Crystal	Symmetry	System	Theory	Remark	Result
BaZn5	Cmcm, orthorhombic	r2SCAN structure, axes c < b < a	r²SCAN + SOC + Boltzmann transport with a constant relaxation time	the same calculation in r2SCAN missed its lab check on Hall coefficients for a constant mean free path	ordinary low-field Hall coefficient R_H for B ∥ a at 295 K (negative for electrons) 6.17 ×10⁻¹⁰ m³/C; 295 K ordinary Hall coeff. (low field, B along b, − for electrons, + for holes) 2.20 ×10⁻¹⁰ m³/C; ordinary part of the weak-field Hall coefficient at 295 K for H//c (R_H < 0 if electron-like) -1.37 ×10⁻¹⁰ m³/C; directionally averaged low-field Hall coefficient R_0 at T = 295 K 2.33 ×10⁻¹⁰ m³/C
layered hexagonal (held flat) GaN with Sc on 50% of the cation sites	-	clamped to the wurtzite phase's (0001) plane at +3% biaxial strain, one quasi-random Ga24Sc24N48 cell	r²SCAN+rVV10	not checked against measurements	unit-cell parameter a 3.484 Å; c 4.551 Å
O-site F dopant in a-InGaZnO4 (270 K/ps quench)	-	at an O site originally bonded to Ga at 1.88 Å, In at 2.18 Å, Ga at 2.22 Å, In at 2.30 Å, Fermi level at the conduction band minimum, against ½F2 and ½O2	DFT (r2SCAN)	a learned potential made the glass; not checked against measurements; one site in one model; may include the glass's own relaxation; in a larger cell the conduction band may take its electrons; includes a lasting rearrangement of the glass	defect formation energy E^f[X^q] for q = -1 0.26 eV
excess fluorine atom in a-Ta4N5	-	mean over cells, without zero-point energy	RPBE on rescaled r²SCAN geometries	not checked against measurements; a most stable site has a host atom moved to another place, and a lower one may have been missed; an unconverged hop may be higher; for H in metallic glasses such barriers are mostly above the measured ones; a learned potential made the glass	activation barrier for diffusion 2.82 eV
(111)-oriented CoSi2 with a bare surface ending in the atomic planes Si, Co, Si	-	O atom (bonded to C; O-C 1.18 Å) of intact adsorbed CoCp(CO)2, coverage 0.91 per nm²	RPBE ΔSCF on r²SCAN+rVV10 geometries	its lab check passed, but had no case like this; partly dissociated, with a bond stretched by over 18%	binding energy of the O 1s photoemission line (zero at the Fermi level, calibrated using one measured line) 531.14 eV
iron grain boundary diffusion in fcc copper at the Σ9 (221)[1-10] symmetric tilt GB	-	-	DFT (r2SCAN)	this method missed its lab check	excess energy of Fe on a substitutional site over the most favorable Fe configuration there 0.00 eV; energy of substitutional Fe paired with an Cu-site vacancy, relative to the lowest-energy Fe state there 0.54 eV; energy of interstitial or interstitialcy Fe above the most favourable Fe configuration there 0.95 eV
wurtzite GaN	P63mc	Ge on Ga's site next to a vacancy of Ga, charge -1, spin 1/2, about Cs symmetry, nucleus: Ge with 4 N at 1.79 to 1.91 Å, part of the defect, 5.12 Å from the atom with the most spin	r²SCAN on HSE06 geometries	the isotropic part lacks core polarization	⁷³Ge isotropic HF parameter a 0.14 MHz; anisotropic ⁷³Ge hyperfine coupling constant b (A∥ = a + 2b) -0.04 MHz
w-AlN:Sc with Sc at 25% of cation sites, filling adjacent (0001) cation layers successively	-	stress-free, Al36Sc12N48 cell, uniform polarization reversal through the layered hexagonal structure	r²SCAN+rVV10	-	spontaneous polarization P_s (half the switched charge along c) 124.2 μC/cm²; mean anion displacement between the two polarization states, relative to the cations 1.211 Å; average effective charge carried by an anion during switching -2.90 e
dissociative (e,2e) reaction of gas-phase SiOFBr leading to neutral SiOF and the Br⁺ ion	-	-	PBE0-D3(BJ)//ωB97X-D3(BJ)	not checked against measurements	thermochemical onset at 0 K 15.38 eV
amorphous InGaZnO_x (In/Ga/Zn molar ratio 2/1/1)	-	O atom (neighbours Zn at 2.05 Å (which has 4 O), In at 2.08 Å (5 O), In at 2.20 Å (5 O), In at 2.36 Å (6 O); 2.45 Å from the defect) at interstitial H (charge 0; as H on metal; nearest metals Zn at 1.7 Å, In at 2.1 Å, Zn at 2.6 Å, In at 2.8 Å and In at 3.0 Å)	DFT (r2SCAN)	a learned potential made the glass; the structure isn't a minimum in HSE06; this form is never the stable one in HSE06	s-projected atomic spin population (PAW sphere) 0.004 electrons; on-site p spin magnetisation within the PAW radius 0.136 electrons
hydroxylated monoclinic ZrO2(-111), with 4.5 bridging OH per nm²	-	surface O atom (bonded to H and 3 Zr; donating an H bond to O; 1.3 Å below the adsorbate-free surface's top heavy atom) beside reacted tBuCOOH (split into C5H9O2 (on Zr) and H (on O)), coverage 0.75 per nm²	r²SCAN+rVV10	other products may be lower	bond distance R(O–H) 0.97 Å; distance from O to its nearest bonded Zr neighbour 2.19 Å; longest O–Zr bond 2.31 Å; hydrogen-bond distance from the donated H to the O acceptor 1.89 Å
isolated slab with 3 metal-atom layers built from bulk P42/nmc Hf0.5Zr0.5O2 in the (110) orientation	-	indexed on a 3.6 × 3.6 × 5.2 Å cell, Hf and Zr in alternate planes, bare	LDA on r²SCAN+rVV10 geometries	not checked against measurements	parent-crystal ΔE vs. bulk monoclinic (P21/c) 84.7 meV per cation